Computed values

DFT-r2SCAN gives a Zn atom (bonded to 4 O; 2.81 Å from the defect) at an O vacancy (charge +2; the missing O was bonded to 2 In and 1 Zn; nearest metals Zn at 2.4 Å, Zn at 2.8 Å, In at 2.9 Å, Ga at 3.9 Å and Zn at 4.0 Å) in amorphous InGaZnO4 of low density (4.75 g/cm³) (remark: such values missed their lab check; a learned potential made the glass; includes a lasting rearrangement of the glass) an electric quadrupole interaction constant C_Q(⁶⁷Zn) of 25.0 MHz and a quadrupolar asymmetry of 0.30.